Simulation summary

Within GFN1-xTB (tight binding), In4AlP4As (I-4m2) (at 1 GPa) is found to have a lowest zone-centre optic mode frequency (negative when imaginary) of 28.65 cm-1.
Within r²SCAN+D3(BJ), trigonal Ga4Te3Se (P3m1, No. 156) (under an applied pressure of 1.5 GPa) is found to have a lowest zone-centre optic mode frequency (negative when imaginary) of 22.42 cm-1.
Within SevenNet-l3i5 (machine-learned potential), triclinic BaPtTe6 (P-1, No. 2) is found to have a lowest zone-centre optic mode frequency (negative when imaginary) of 17.58 cm-1.
Within GGA-PBEsol, W2Co (Cmmm) is found to have a lowest zone-centre optic mode frequency (negative when imaginary) of 96.12 cm-1.
Sn3Te5Se (R3) was studied in rVV10, where its lowest zone-centre optic mode frequency (negative when imaginary) equals 48.67 cm-1.
Within MACE-MPA-0 (machine-learned potential), trigonal Nb4W2Mo3 (P-3m1, No. 164) is found to have a lowest zone-centre optic mode frequency (negative when imaginary) of 112.8 cm-1.
D03 Cu3Al (+0.75% [111] uniaxial strain) was studied in r²SCAN, where its lowest zone-centre optic mode frequency (negative when imaginary) equals 158.2 cm-1.
Lu4Ti2MgZnN2 (I4/mmm) (on the lattice of Sc4Ti2MgZnN2) was studied in GGA-PBEsol, where its lowest zone-centre optic mode frequency (negative when imaginary) equals -50.55 cm-1.
Within PET-OMAD-S (machine-learned potential), monoclinic Zn2CdHgS3Se (Pm, No. 6) (+2.4% biaxial strain parallel to (001), zero out-of-plane strain) is found to have a lowest zone-centre optic mode frequency (negative when imaginary) of 31.91 cm-1.
tetragonal GaVO4 (I-4, No. 82) was studied in MACE-MPA-0+D3(BJ) (machine-learned potential), where its lowest zone-centre optic mode frequency (negative when imaginary) equals 78.24 cm-1.
trigonal In5AlP4Sb2 (P3m1, No. 156) (uniaxial strain ∥ [1-100]: +1.5%, transverse dimensions constant) was studied in GAM, where its lowest zone-centre optic mode frequency (negative when imaginary) equals 26.46 cm-1.
trigonal SrSnSeO6 (P312, No. 149) (same cell size and shape as SrSnTeO6) was studied in PET-OMat-S (machine-learned potential), where its lowest zone-centre optic mode frequency (negative when imaginary) equals 104.6 cm-1.